DFT results

Sr2GaN2I in R-3m, No. 166
functional: r2SCAN+rVV10
volume: 25.2 Å³ per atom

GaAsH2Br2 in C2221
functional: DFT-r2SCAN
volume: 25.7 Å³ per atom

CaGa2Ge2O8 in P-1, No. 2
functional: DFT-r2SCAN
volume: 12.6 Å³ per atom

YBiNb2O8 in P2, No. 3
functional: r2SCAN+rVV10
volume: 12.6 Å³ per atom